Computed values

formula, symmetry, system, theory, remark, hole mass (harmonic mean over directions) [m_e]
GaScP₂O₈, "P4̄, #81", "(001) biaxial strain, ε = -1%", DFT (PBE), doubtful, 6.155
Sb₂Hf₂O₇, "Fd3̄m, #227", -, r2SCAN meta-GGA, -, 1.777